Simulation summary

At the SevenNet-l3i5 (machine-learned potential) level, an As(Te) center in NaAlSTe (Pmm2) (1 out of 8) shows a substitution energy E_sub of 0.36 eV.

According to GGA-PBE, a Mn(Al) center (site 2 of 3) in Al₃InGa₂N₆ (P1) (1 out of 9) has a substitution energy E_sub of 3.39 eV.

According to LDA, a Mg(In) center in Sc₂InN₃ (P-3m1) (biaxial ε_∥ = +3% in (0001) ({111} in cubic indices), 1/4 substitution) has a substitution energy E_sub of -1.11 eV.

At the PBE+D3(BJ) level, a Cl(Te) center in 1T-zirconium ditelluride (1 out of 18) shows a substitution energy E_sub of -1.11 eV.

At the SevenNet-l3i5 (machine-learned potential) level, an O(N) center in Ti₂CN (R-3m) (1 out of 7) shows a substitution energy E_sub of -1.56 eV.

According to PBE+D3(BJ), a Se(S) center (site 3 of 6) in PdZrWS₆ (Cm) (1 out of 18) has a substitution energy E_sub of 0.33 eV.

According to GGA-PBEsol, an I(Se) center in selenium (P3₁21) (1 out of 27) has a substitution energy E_sub of 0.75 eV.

At the WC level, a Cu(Ru) center in RuCoAl₂ (Fm-3m) (1 out of 8) (remark: doubtful: it includes the strain energy of another functional's geometry) shows a substitution energy E_sub of 0.53 eV.

At the r²SCAN level, a Ru(Ta) center (site 2 of 2) in TaWN₂ (Pmm2) (1 out of 6) shows a substitution energy E_sub of 2.74 eV.

According to GGA-PBEsol, a Cl(P) center in LiFeP (P4/nmm) (1 out of 8) has a substitution energy E_sub of 1.51 eV.

According to GGA-PBEsol, a Hf(Ti) center (site 1 of 2) in Ti₃CN₂ (C2/m) (1 out of 15) has a substitution energy E_sub of 0.30 eV.

At the SCAN level, a Sn(As) center in Y₂AsBr₃ (P4/mmm) (1 out of 4) (remark: doubtful: it includes the strain energy of another functional's geometry) shows a substitution energy E_sub of 1.37 eV.